Simulation summary

CsBiF4 (P21)
functional: rev-vdW-DF2
heat of formation: -2.65 eV atom⁻¹

CsAg2HS2 (P3m1)
functional: r²SCAN
heat of formation: -0.42 eV atom⁻¹

NaI3Br3 (P-1)
functional: r²SCAN+rVV10
heat of formation: -0.54 eV atom⁻¹

Tl6UO12 (R-3)
functional: r²SCAN
heat of formation: -1.29 eV atom⁻¹

Ba2Hg2Zn (Immm)
functional: r²SCAN+rVV10
heat of formation: -0.42 eV atom⁻¹

BaAgSeF (P4/nmm)
functional: r²SCAN+rVV10
heat of formation: -2.30 eV atom⁻¹

BPSe4 (I222)
functional: rev-vdW-DF2
heat of formation: -0.01 eV atom⁻¹

CsScF4 (P4/mmm)
functional: r²SCAN
heat of formation: -3.88 eV atom⁻¹

Re3B (C2/m)
functional: r²SCAN
heat of formation: -0.23 eV atom⁻¹

PbBr2 (Fm-3m)
functional: optB86b-vdW
heat of formation: -0.88 eV atom⁻¹
measured: PbBr2 (orthorhombic, Pnma): formation enthalpy = -278.7 kJ/mol (298 K)

ferroelectric LiTaO3
functional: r²SCAN+rVV10
heat of formation: -2.98 eV atom⁻¹
measured: formation enthalpy = -2.9418 eV/atom (hexagonal, 298 K)

NaAgNb2O6 (Pmc21)
functional: r²SCAN
heat of formation: -2.41 eV atom⁻¹

YZnPO (R-3m)
functional: r²SCAN
heat of formation: -2.09 eV atom⁻¹

SrGa2S4 (I-4)
functional: r²SCAN
heat of formation: -1.32 eV atom⁻¹

Rh2PdH2 (I-4m2)
functional: r²SCAN
heat of formation: 0.03 eV atom⁻¹

TiHg (P4/nmm)
functional: GGA-PBEsol
heat of formation: -0.10 eV atom⁻¹

LaPtSi (I41md)
functional: r²SCAN
heat of formation: -1.24 eV atom⁻¹

Mo2H3 (P-4m2)
functional: r²SCAN
heat of formation: 0.10 eV atom⁻¹

Tl2PbSb (P4/nmm)
functional: r²SCAN
heat of formation: -0.01 eV atom⁻¹

HCl (Cmc21)
functional: r²SCAN+D4
heat of formation: -0.62 eV atom⁻¹

Ac3RuIr2Sn3 (P-62m)
functional: r²SCAN
heat of formation: -0.68 eV atom⁻¹

Li2InSn (Fm-3m)
functional: r²SCAN
heat of formation: -0.34 eV atom⁻¹

NaCa3SbO6 (R-3c)
functional: r²SCAN
heat of formation: -2.61 eV atom⁻¹

Li2GeI4 (Cmcm), NSP calculation
functional: r²SCAN
heat of formation: -0.89 eV atom⁻¹